Simulation summary

r2SCAN+rVV10 shifted to the HSE06 gap run on (H₃O)NO₃·2H₂O [P2₁2₁2₁] finished: refractive index along the a axis at 589 nm = 1.44, real part of the refractive index for E ∥ b at 589 nm = 1.60, refractive index nc at 589 nm = 1.61
r2SCAN+rVV10 shifted to the HSE06 gap run on K₂Ag₂TiTe₄ [C222] finished: refractive index along the a axis at 589 nm = 3.23, real part of the refractive index for E ∥ b at 589 nm = 3.53, refractive index nc at 589 nm = 3.20
r2SCAN+rVV10 shifted to the HSE06 gap run on AgS₃Br [P1̄] finished: 589 nm refractive index along an indicatrix axis inclined at 45° to b = 2.13, refractive index at 589 nm at 45° to the c axis = 2.17, 589 nm refractive index along an indicatrix axis inclined at 3° to a = 2.66
r2SCAN shifted to the HSE06 gap run on TlH₂PO₃ (thallium dihydrogen phosphite) [Pna2₁] finished: refractive index along the a axis at 589 nm = 1.78, real part of the refractive index for E ∥ b at 589 nm = 1.80, refractive index nc at 589 nm = 1.78